HfCrAs (space group P31m); SOGGA; density of states N(E) averaged over approximately EF ± 0.4 eV: 0.747 states/eV per atom
RuCu2Al6 (space group #164), Zn_Cu defect, 1 in every 8 substituted; HSE06; density of states N(E) averaged over approximately EF ± 0.4 eV: 0.299 states/eV per atom